Computed values

Formula; Space group; Case; Method; Index of refraction n at a wavelength of 589 nm accounting for electron-hole attraction
trigonal lanthanum yttriate (LaYO3); P-3m1, no. 164; ε_[0001] = -1%, uniaxial; HSE06+BSE; 2.163